First-principles data

Calculations on atomic Br_ads on the (111) face of Cu [Fm-3m] (surface: vicinal (332) (unreconstructed), step: B (close-packed, triangular microfacet), terrace width: 11.7 Å, coverage: 1 Br/7.6 Å of step, adsorption site: mid-terrace, coordination: 2 Cu_terrace) with GGA-PBEsol yield a height h above the ideal (unrelaxed) terrace of 2.01 Å and a minimum Br-Cu distance of 2.42 Å.